First-principles data

1. 4H-SiC, platinum in an interstitial position (Pt$_\text{i}$), 4H polytype, charge +1, spin 1/2, about C1 symmetry, nucleus: Pt with 3 C at 1.93 to 2.18 Å and 4 Si at 2.14 to 2.53 Å, part of the defect, 1.93 Å from the atom with the most spin: PBEsol on HSE06 geometries (remark: transition-metal guests' couplings missed their lab check; much of the isotropic part may be the PAW potential's error; the orbital term is left out, and may be large) A$_{iso}$(¹⁹⁵Pt) -333 MHz
2. cassiterite (SnO$_{2}$), substitutional platinum impurity at the tin site (Pt$_\text{Sn}$), charge +1, spin 1/2, about D2h symmetry, nucleus: Pt with 6 O at 1.94 to 2.00 Å, part of the defect and with the most spin: PBEsol on HSE06 geometries (remark: transition-metal guests' couplings missed their lab check; much of the isotropic part may be the PAW potential's error; the orbital term is left out, and may be large) A$_{iso}$(¹⁹⁵Pt) -502 MHz
3. periclase (MgO), substitutional platinum impurity at the magnesium site (Pt$_\text{Mg}$), charge -1, spin 1/2, about D4h symmetry, nucleus: Pt with 6 O at 2.24 to 2.45 Å, part of the defect and with the most spin: r2SCAN on HSE06 geometries (remark: transition-metal guests' couplings missed their lab check; much of the isotropic part may be the PAW potential's error; the orbital term is left out, and may be large; in a test radical the isotropic part was over 25% off the all-electron value) A$_{iso}$(¹⁹⁵Pt) -2845 MHz
4. monoclinic ZrO$_{2}$ in P2$_{1}$/c, substitutional platinum impurity at the zirconium site (Pt$_\text{Zr}$), charge -1, spin 1/2, about C1 symmetry, nucleus: Pt with 6 O at 1.98 to 2.29 Å, part of the defect and with the most spin: DD-PBE0 on HSE06 geometries (remark: transition-metal guests' couplings missed their lab check; this charge is never the stable one; much of the isotropic part may be the PAW potential's error; the orbital term is left out, and may be large) A$_{iso}$(¹⁹⁵Pt) 351 MHz